Simulation summary

We ran r²SCAN on HfInN2 (R-3m, No. 166) and found that its magnetic moment is 0.00 μB per atom. When SrCaO4 (C2, No. 5) is calculated with r²SCAN, the shear modulus is 39 GPa and the Young's modulus is 102 GPa. We ran r²SCAN on Zr2GeO6 (Pbcn, No. 60) and found that its formation energy is -3.06 eV per atom. When Sn4AsP3 (R-3, No. 148) is calculated with r2SCAN+rVV10, the density is 4.77 g/cm³, the energy above competing phases is 40 meV/atom and the cohesive energy is 3.48 eV/atom.